Calculated properties

| crystal | space group | system | method | remark | result |
|---|---|---|---|---|---|
| MgPt3O6 | Cmmm | - | r2SCAN+SOC | The undoped crystal's own electrons and holes change the coefficient by 10 μV/K or more up to 10¹⁹ per cm³ at 600 K and up to 10²⁰ at 900 K, and the second set's often at heavier doping and lower temperature too. Those values hang on the gap, and on giving electrons and holes the same relaxation time. r2SCAN usually makes a gap too narrow. HSE06 gives these bands a gap of 1.21 eV | ratio of c-axis electrical conductivity to relaxation time at 300 K without doping 0.0028 ×10¹⁸ per Ω m s; ratio of c-axis electrical conductivity to relaxation time at 600 K without doping 0.83 ×10¹⁸ per Ω m s; ratio of c-axis electrical conductivity to relaxation time at 900 K without doping 6.3 ×10¹⁸ per Ω m s |
| 2H-CuAlO2 | P63/mmc | at 300 K | DFT (r2SCAN) | - | median MFP of heat-carrying phonons 78 nm; median group velocity v$_{g}$ of the heat carriers 4.9 km s⁻¹; median phonon scattering time for heat-carrying modes 16 ps |
| triclinic Ca$_{3}$SiO$_{4}$Br$_{2}$ | P$\bar{1}$, no. 2 | mobile electrons | r2SCAN+SOC | - | 600 K Seebeck coefficient when doped to 1e+18 carriers per cubic centimeter -469 μV/K; 600 K Seebeck coefficient when doped to 1e+19 carriers per cubic centimeter -275 μV/K; 600 K Seebeck coefficient when doped to 1e+20 carriers per cubic centimeter -109 μV/K |
| orthorhombic CuNbS$_{3}$ | Pnma, no. 62 | mobile electrons | HSE06+SOC | - | 900 K Seebeck coefficient when doped to 1e+18 carriers per cubic centimeter -200 μV/K; 900 K Seebeck coefficient when doped to 1e+19 carriers per cubic centimeter -540 μV/K; 900 K Seebeck coefficient when doped to 1e+20 carriers per cubic centimeter -358 μV/K; 900 K Seebeck coefficient when doped to 1e+21 carriers per cubic centimeter -163 μV/K |
| V5Ge3B | P63/mcm | - | DFT (r2SCAN) | - | pressure coefficient dω/dp of the highest optical phonon 3.3 cm-1/GPa; Grüneisen parameter γ$_{i}$ of the highest-wavenumber mode 0.72; K 134 GPa |
| α-MgPd3 | I4/mmm | - | DFT (r2SCAN) | - | Mg root mean square displacement (1D RMSD) at 298 K 0.092 Å; Pd root mean square displacement (1D RMSD) at 298 K 0.082 Å |
| monoclinic ScTaS$_{4}$ | P2/m, no. 10 | - | HSE06+SOC | - | thermoelectric power of the undoped crystal at 600 K -138 μV/K; thermoelectric power of the undoped crystal at 900 K -90 μV/K |
| orthorhombic BaAu$_{2}$SnS$_{4}$ | C222$_{1}$, no. 20 | - | r2SCAN+SOC | The undoped crystal's own electrons and holes change the coefficient by 10 μV/K or more up to 10¹⁸ per cm³ at 900 K, and the second set's often at heavier doping and lower temperature too. Those values hang on the gap, and on giving electrons and holes the same relaxation time. r2SCAN usually makes a gap too narrow. HSE06 gives these bands a gap of 1.40 eV | thermoelectric power of the undoped crystal at 600 K -101 μV/K; thermoelectric power of the undoped crystal at 900 K -35 μV/K |
| D019 Mn$_{3}$Sn | - | T = 300 K | DFT (r2SCAN) | - | 50% quantile of the κ$_{L}$-weighted phonon frequency distribution 85 cm^-1; 90% quantile of the κ$_{L}$-weighted phonon frequency distribution 170 cm^-1 |
| orthorhombic MnFe(PO$_{4}$)$_{2}$ | Pmn2$_{1}$, no. 31 | - | r2SCAN+U and HSE06 | - | electronic part of the relative permittivity (ε$_{el}$) 3.55; ionic part of the relative permittivity 6.04; refraction index 1.89; double refraction 0.110; below-bandgap Fresnel reflectance 0.094; electronic polarisability 15.2 Å³ per formula unit |
| Sc2SbSe | Pmmn | - | PBEsol+SOC | - | phonon energy ħω below which 50% of the resistivity ρ(77 K) arises 17 meV |
| tetragonal KNaGdTaO$_{5}$ | P4/nmm, no. 129 | - | DFT (r2SCAN) | - | distance to the convex hull 0.0 meV/atom; energy of cohesion 6.09 eV/atom; ρ 6.05 g/cm^3; heat of formation with spin-orbit effects included -2.969 eV/atom |
| Ca3Al2O6 | I4/mmm | holes | HSE06+SOC | - | 300 K Seebeck coefficient when doped to 1e+18 carriers per cubic centimeter 546 μV/K; 300 K Seebeck coefficient when doped to 1e+19 carriers per cubic centimeter 348 μV/K; 300 K Seebeck coefficient when doped to 1e+20 carriers per cubic centimeter 152 μV/K; 300 K Seebeck coefficient when doped to 1e+21 carriers per cubic centimeter 44 μV/K |
| monoclinic Ba$_{2}$LaSbO$_{6}$ | C2/m, no. 12 | - | DFT (r2SCAN) | - | percent a-axis strain at 1% volumetric strain 0.34; relative change in lattice constant b (%) for a volume expansion of 1% 0.36; per cent change in c-axis length for a unit-cell volume change of 1 per cent 0.27 |
| monoclinic CaGe$_{2}$F$_{6}$ | C2/c, no. 15 | - | DFT (r2SCAN) | without LO-TO splitting | highest optical phonon frequency at Γ 586 cm^-1 |
| ZnSe | R3m | holes | r2SCAN+SOC | - | 900 K Seebeck coefficient when doped to 1e+18 carriers per cubic centimeter 654 μV/K; 900 K Seebeck coefficient when doped to 1e+19 carriers per cubic centimeter 456 μV/K; 900 K Seebeck coefficient when doped to 1e+20 carriers per cubic centimeter 264 μV/K; 900 K Seebeck coefficient when doped to 1e+21 carriers per cubic centimeter 112 μV/K |
| Sr3In2Ge3O12 | Ia-3d | at 600 K | DFT (r2SCAN) | - | 50% quantile of the κ$_{L}$-weighted phonon frequency distribution 45 cm^-1; 90% quantile of the κ$_{L}$-weighted phonon frequency distribution 155 cm^-1 |
| tetragonal ordered BeGe$_{0.5}$Si$_{0.5}$P$_{2}$ | I$\bar{4}$, no. 82 | - | DFT (r2SCAN) | - | Be root mean square displacement (1D RMSD) at 0 K 0.065 Å; Ge root mean square displacement (1D RMSD) at 0 K 0.038 Å; Si root mean square displacement (1D RMSD) at 0 K 0.046 Å; P root mean square displacement (1D RMSD) at 0 K 0.046 Å |
| monoclinic RuAsTe | P2$_{1}$/c, no. 14 | - | DFT (r2SCAN) | - | Ru root mean square displacement (1D RMSD) at 0 K 0.031 Å; As root mean square displacement (1D RMSD) at 0 K 0.037 Å; Te root mean square displacement (1D RMSD) at 0 K 0.031 Å |
| pyrite-type ZnSe2 | Pa-3 | - | DFT (r2SCAN) | without LO-TO splitting | highest optical phonon frequency at Γ 274 cm^-1 |
| tetragonal Ti$_{3}$Pd$_{5}$ | P4/mmm, no. 123 | - | DFT (r2SCAN) | has imaginary modes | frequency of the most unstable phonon mode -47 cm^-1; maximum phonon frequency 297 cm^-1 |
| BiScO3 | Pnma | at 300 K | DFT (r2SCAN) | - | 50% quantile of the κ$_{L}$-weighted phonon frequency distribution 49 cm^-1; 90% quantile of the κ$_{L}$-weighted phonon frequency distribution 262 cm^-1 |
| marcasite iron ditelluride | Pnnm, no. 58 | - | DFT (r2SCAN) | - | lattice vibrational free energy at 50 K 32 meV/atom; lattice vibrational free energy at 100 K 29 meV/atom; lattice vibrational free energy at 200 K 12 meV/atom; lattice vibrational free energy at 298 K -16 meV/atom; lattice vibrational free energy at 600 K -144 meV/atom; lattice vibrational free energy at 1000 K -373 meV/atom |
| ScBr3 | R-3 | holes | r2SCAN+SOC | - | 900 K Seebeck coefficient when doped to 1e+18 carriers per cubic centimeter 741 μV/K; 900 K Seebeck coefficient when doped to 1e+19 carriers per cubic centimeter 543 μV/K; 900 K Seebeck coefficient when doped to 1e+20 carriers per cubic centimeter 346 μV/K; 900 K Seebeck coefficient when doped to 1e+21 carriers per cubic centimeter 158 μV/K |
| cubic Mg$_{6}$MnS$_{8}$ | Fm$\bar{3}$m, no. 225 | - | DFT (r2SCAN) | - | Mg root mean square displacement (1D RMSD) at 0 K 0.058 Å; Mn root mean square displacement (1D RMSD) at 0 K 0.042 Å; S root mean square displacement (1D RMSD) at 0 K 0.050 Å |
| trigonal ordered Mg$_{0.2}$Zn$_{0.8}$Te | P3m1, no. 156 | - | r2SCAN+SOC | - | intrinsic conductivity per unit relaxation time (σ/τ) at T = 900 K 0.00015 ×10¹⁸ per Ω m s |
| rhombohedral Cs$_{2}$Rb$_{2}$ZnAs$_{2}$ | R$\bar{3}$m, no. 166 | - | r2SCAN+rVV10 | - | gravimetric heat capacity at constant volume (298 K) 0.262 kJ/(kg K) |
| B1 lanthanum monophosphide | - | mobile electrons | r2SCAN+SOC | The undoped crystal's own electrons and holes change the coefficient by 10 μV/K or more up to 10¹⁹ per cm³ at 300 K, up to 10¹⁹ at 600 K and up to 10²⁰ at 900 K, and the second set's often at heavier doping and lower temperature too. Those values hang on the gap, and on giving electrons and holes the same relaxation time. r2SCAN usually makes a gap too narrow. HSE06 gives these bands a gap of 0.07 eV | 600 K Seebeck coefficient when doped to 1e+18 carriers per cubic centimeter -70 μV/K; 600 K Seebeck coefficient when doped to 1e+19 carriers per cubic centimeter -100 μV/K; 600 K Seebeck coefficient when doped to 1e+20 carriers per cubic centimeter -123 μV/K; 600 K Seebeck coefficient when doped to 1e+21 carriers per cubic centimeter -45 μV/K |
| monoclinic Mg$_{3}$In$_{2}$F$_{8}$ | C2/m, no. 12 | - | r2SCAN+rVV10 | - | maximum phonon frequency 579 cm^-1; highest longitudinal-optic mode frequency at the Brillouin zone centre 578 cm^-1; arithmetic mean of the phonon frequencies 272 cm^-1; Debye temp. (from avg. phonon frequency) 521 K; width of the largest phonon bandgap 0 cm^-1; energy of zero-point lattice vibrations 50.5 meV/atom |
| chalcopyrite copper indium selenide | I$\bar{4}$2d, no. 122 | - | r2SCAN+SOC | The undoped crystal's own electrons and holes change the coefficient by 10 μV/K or more up to 10¹⁹ per cm³ at 300 K, up to 10²⁰ at 600 K and up to 10²⁰ at 900 K, and the second set's often at heavier doping and lower temperature too. Those values, of which some even have their sign reversed, hang on the gap, and on giving electrons and holes the same relaxation time. r2SCAN can close a real gap | thermoelectric power of the undoped crystal at 300 K -64 μV/K; thermoelectric power of the undoped crystal at 600 K -66 μV/K; thermoelectric power of the undoped crystal at 900 K -58 μV/K |
| triclinic Bi$_{2}$O$_{2}$(SO$_{3}$) | P1, no. 1 | - | DFT (r2SCAN) | - | pressure coefficient dω/dp of the highest optical phonon -5.8 cm-1/GPa; Grüneisen parameter γ$_{i}$ of the highest-wavenumber mode -0.27; minimum of −∂ln ω$_{i}$/∂ln V over modes with ω$_{i}$ ≥ 50 cm-1 -1.07; K 47 GPa |
| trigonal Li$_{3}$YBi$_{2}$ | P$\bar{3}$m1, no. 164 | - | HSE06+SOC | - | undoped electrical conductivity over relaxation time along the a axis at 300 K 23 ×10¹⁸ per Ω m s; undoped electrical conductivity over relaxation time along the a axis at 600 K 27 ×10¹⁸ per Ω m s; undoped electrical conductivity over relaxation time along the a axis at 900 K 32 ×10¹⁸ per Ω m s; ratio of c-axis electrical conductivity to relaxation time at 300 K without doping 29 ×10¹⁸ per Ω m s; ratio of c-axis electrical conductivity to relaxation time at 600 K without doping 30 ×10¹⁸ per Ω m s; ratio of c-axis electrical conductivity to relaxation time at 900 K without doping 32 ×10¹⁸ per Ω m s |